Calculated properties

Q: What does GGA-PBEsol give for the (110) zinc-blende silicon carbide surface (13.9 Å film, hydrogen-capped)?
A: The ionization potential (IP) is 5.0 eV.

Q: What does PBE+D3 give for the (100) surface of orthorhombic MgSiN2 in Pna21 (5.3 Å film)?
A: The ionization potential (IP) is 4.9 eV.

Q: What does r2SCAN+D3(BJ) give for an atomically thin sheet of monoclinic SnSSe in P2₁/m, no. 11 (1 layer)?
A: The ionization potential (IP) is 6.4 eV.

Task: estimate the GGA-PBE result for the (10-10) surface of ScAlN2 in R-3m (3.5 Å film).
Answer: ionization potential (IP) 4.2 eV

Task: estimate the GGA-PBE result for the (100) surface of NaCuO2 in C2/m (5.7 Å film).
Answer: ionization potential (IP) 5.6 eV

Task: estimate the DFT-LDA result for an atomically thin sheet of rhombohedral Sb₂SeTe₂ in R3m, no. 160 (2 layers) (remark: doubtful).
Answer: ionization potential (IP) 4.8 eV

Q: What does GGA-PBEsol give for a sheet of InGa3S4 (remark: doubtful)?
A: The ionization potential (IP) is 6.2 eV.

Task: estimate the GGA-PBE result for the (110) rutile germanium dioxide surface (12.5 Å film).
Answer: ionization potential (IP) 7.9 eV

Q: What does DFT-LDA give for an atomically thin sheet of tetragonal zinc iodide in P4₂/nmc, no. 137 (3 layers)?
A: The ionization potential (IP) is 6.0 eV.

Q: What does DFT-LDA give for a sheet of BiSbS3 in R3m (1 layer) (remark: doubtful)?
A: The ionization potential (IP) is 6.4 eV.

Task: estimate the GGA-PBEsol result for a (110) film of AlN (about 11 Å thick).
Answer: ionization potential (IP) 5.6 eV

Q: What does GGA-PBE give for the (100) tetragonal lanthanum copper oxysulfide surface in P4/nmm, no. 129 (8.0 Å film)?
A: The ionization potential (IP) is 4.0 eV.

Q: What does GGA-PBE give for the (110) surface of cubic BAs in F-43m (15.3 Å film)?
A: The ionization potential (IP) is 5.1 eV.

Q: What does PBE0@PBE give for the (001) monoclinic zinc metaphosphate surface in C2/c, no. 15 (7.1 Å film)?
A: The ionization potential (IP) is 8.6 eV.

Q: What does HSE06@PBE give for the (001) surface plane of villiaumite (sodium fluoride) (9.3 Å film)?
A: The ionization potential (IP) is 8.6 eV.

Task: estimate the r2SCAN meta-GGA result for the (101̄0) wurtzite boron phosphide surface (8.3 Å film).
Answer: ionization potential (IP) 5.3 eV